Calculated properties

a-InGaZnO<sub>4</sub> (cooling rate 3 K/ps), O atom (bonded to 1 In and 3 Zn; 3.21 Å from the defect) at an O vacancy holding two H (charge +2; as one H on metal and a hydroxyl; the missing O was bonded to 3 In and 1 Zn; nearest metals In at 2.1 Å, In at 2.1 Å, In at 2.6 Å, Zn at 2.7 Å and Ga at 3.2 Å) | r²SCAN (remark: not checked against measurements; a learned potential made the glass; without the cell's charged background, about 0.2 eV higher per unit of positive charge; with the core hole its sign may differ) | O 1s binding energy shift without final-state effects, relative to the O average in the defect-free film: -0.21 eV | ΔE<sub>B</sub>(O 1s, initial state) with respect to the same site in the defect-free cell: 0.03 eV